Computed values

formula  case  method  remark  core-level Ta 4f7/2 binding energy (from the Fermi level, calibrated to one measured line) [eV]
clean c-TaN(100) with a distorted structure  surface Ta atom (bonded to H and 4 N, and to Si of the adsorbate; 0.6 Å below the adsorbate-free surface's top heavy atom) beside reacted SiH3(NiPr2) (split into C6H16NSi (on N and Ta) and H (on Ta)), coverage 0.65 per nm²  PBEsol ΔSCF on r²SCAN+rVV10 geometries  its lab check passed, but had no case like this; the thin slab distorts; the surface is metastable, as it has a lower form; the slab is probably too thin, so it may be 0.4 eV off; its calibration, in a metal, may not carry over; other products may be lower  23.05